DFT results

| Compound | Space group | Theory | Static dielectric constant |
|---|---|---|---|
| Sr2LaWO6 | C2/m | r2SCAN+U and HSE06 | 36 |
| NpO2F2 | R-3m | r2SCAN+rVV10 and HSE06 | 6 |
| trigonal MoScLaO6 | P312, no. 149 | r2SCAN meta-GGA | 44 |
| rhombohedral FeMg2SbO6 | R3, no. 146 | r2SCAN+U and HSE06 | 13 |
| monoclinic SrHfP2O8 | C2/c, no. 15 | r2SCAN meta-GGA | 9 |
| FeTa2O6 | P42/mnm | r2SCAN+U and HSE06 | 32 |
| Cu2VO3(PO4) | Cm | r2SCAN and HSE06 | 8 |
| rhombohedral AgTl2I3 | R-3, no. 148 | r2SCAN and r2SCAN+rVV10 | 19 |
| tetragonal BeZnTe2 | I-42d, no. 122 | r2SCAN and r2SCAN+rVV10 | 9 |
| monoclinic TiAgTeO6 | C2/c, no. 15 | r2SCAN and HSE06 | 15 |
| beta-NaFeO2-type zinc germanium dinitride | - | r2SCAN meta-GGA | 10 |
| Sr2PtSnO6 | P21/c | r2SCAN meta-GGA | 14 |